Simulation summary

With r2SCAN+rVV10, we obtain for GaGe2Bi (No. 122) an average volume per atom of 27.1 A^3/atom.
Calculations on La2Cs2AsS2 (No. 166) with optB86b-vdW yield an average volume per atom of 37.8 A^3/atom.
Calculations on BaCaIr4 (P-3m1) with r²SCAN yield an average volume per atom of 19.0 A^3/atom.
With r²SCAN, we obtain for Sc19CsC14 (No. 87) a highest magnetic moment on any atom of 0.12 μ_B, a magnetization of 0.04 T and a spin polarization ratio at the Fermi energy (absolute value) of 100 %.
With PBEsol, we obtain for the (101) surface of YPd2Si (Pnma) an E_vac − EF of 3.16 eV.
Calculations on Mg2Be4GaAl3N8 (P-3m1) with HSE06 with spin-orbit coupling where it matters, at 300 K yield an n-type DOS effective mass md* at the HSE06 level of 0.34 mₑ.
With r2SCAN+rVV10, we obtain for CsHf4Nb4Si8Sb4Te4 (Cmmm) a shear elastic modulus of 44 GPa and a Young's modulus of elasticity of 107 GPa.
With r²SCAN, we obtain for the (0 0 1) facet of Mg12TeS11 (No. 11) an IP of 3.99 eV.
Calculations on TaMgLaCaO6 (No. 7) with r²SCAN yield a net spin moment of 0.00 μB per atom.
With HSE06, we obtain for Mo2HgSe4 (No. 164) a theoretical bandgap of 0.81 eV.
Calculations on GaAlS3 (P3c1) with HSE06 yield a theoretical smallest direct band-gap energy Eg,dir of 3.28 eV.
With r2SCAN+rVV10, we obtain for Sn2Zn2SbAs3 (No. 5) a mass per unit volume of 5.61 g/cc, an energy relative to the most stable decomposition products of 14 meV/atom and a cohesion energy of 2.96 eV per atom.
With r²SCAN, we obtain for In4Sc6Y2Ba2O3 (No. 139) a ΔHf of -1.44 eV per atom.
With r²SCAN, we obtain for the (11-20) facet of CoRe3Si4 (No. 146) (no spin) a surface formation energy of 2.35 J/m².
With r²SCAN, we obtain for CuLuSe2 (No. 62) a mass per unit volume of 7.32 g/cc, an energy relative to the most stable decomposition products of 17 meV/atom and a cohesion energy of 4.67 eV per atom. In the lab, CuLuSe2 (trigonal, P-3) shows a density of 7.35 g/cm³ (X-ray).
Calculations on Ta2BaSe4 (No. 60) with r2SCAN+rVV10 yield an average volume per atom of 24.9 A^3/atom.